Compound; Space group; Functional; EFG V_zz (Ge) [×10²¹ V/m²]; EFG asymmetry parameter η at the Ge site; Ge NQCC (absolute value) [MHz]; Frequency of the uppermost Ge NQR line [MHz]
Sr₂Al₇Ge; P4mm; r2SCAN; -0.38; 0.00; 1.82; 0.304